DFT results

1. monoclinic ZnPuF6·3H2O (space group C2/c, No. 15): r²SCAN absolute local spin moment on Pu including SOC 3.40 μ_B, net spin moment with SOC 3.85 μB per formula unit
2. TiTa2O6 (space group P42/mnm): r²SCAN+U absolute local spin moment on Ti including SOC 1.15 μ_B
3. Ca8RhBi2 (space group C2/m): r²SCAN absolute local spin moment on Rh including SOC 0.17 μ_B, net spin moment with SOC 1.56 μB per formula unit
4. cubic NaBa2PuO6 (space group Fm-3m, No. 225): r²SCAN+U absolute local spin moment on Pu including SOC 1.11 μ_B
5. orthorhombic Ti4AuZn3 (space group Pmma, No. 51): r²SCAN absolute local spin moment on Ti including SOC 0.85 μ_B, net spin moment with SOC 4.34 μB per formula unit
6. Ac3Ga2CrO9 (space group P-3m1): r²SCAN+U absolute local spin moment on Cr including SOC 2.39 μ_B
7. rhombohedral RuIrF6 (space group R-3, No. 148): r²SCAN absolute local spin moment on Ru including SOC 0.61 μ_B, net spin moment with SOC 0.98 μB per formula unit
8. Tl2AgSn3S8 (space group R3m): r²SCAN+rVV10 absolute local spin moment on Ag including SOC 0.24 μ_B, net spin moment with SOC 1.00 μB per formula unit
9. K4CeU3S8 (space group R-3m): r²SCAN+rVV10 absolute local spin moment on Ce including SOC 1.05 μ_B, absolute local spin moment on U including SOC 2.42 μ_B, net spin moment with SOC 9.66 μB per formula unit
10. hexagonal TaCrAlC (space group P63mc, No. 186): r²SCAN absolute local spin moment on Cr including SOC 1.77 μ_B
11. La2CoHfO6 (space group P21/c): r²SCAN+U absolute local spin moment on Co including SOC 2.63 μ_B
12. orthorhombic Ce3NiPt2InSn2 (space group Amm2, No. 38): r²SCAN absolute local spin moment on Ce including SOC 0.88 μ_B
13. orthorhombic Ce2PuN4 (space group Pbam, No. 55): r²SCAN absolute local spin moment on Ce including SOC 0.18 μ_B, absolute local spin moment on Pu including SOC 3.23 μ_B, net spin moment with SOC 3.80 μB per formula unit
14. Gd2W2O9 (space group Pbcn): r²SCAN absolute local spin moment on Gd including SOC 6.80 μ_B
15. TlCoF3 (space group Pm-3m): r²SCAN+U absolute local spin moment on Co including SOC 2.65 μ_B
16. monoclinic Ba4NiTa10O30 (space group C2, No. 5): r²SCAN+U absolute local spin moment on Ni including SOC 1.71 μ_B, net spin moment with SOC 2.00 μB per formula unit